Computed values

Formula & Space group & Case & Theory & Remark & Result \\
\hline
Sn3GeSe4 & Cmc21 & - & HSE06 hybrid DFT & doubtful: it includes the strain energy of another functional's geometry & mixing energy relative to SnSe and GeSe in the Pnma structure 2.082 meV atom⁻¹ \\
SnZr2Hf2S10 & #2 & neutral sulfur vacancy defect (Vac_{S}) (next to 2 Hf and 1 Zr), 30-atom cell, from the pure elements & HSE06+D3(BJ) & doubtful: it includes the strain energy of another functional's geometry & formation energy 4.05 eV \\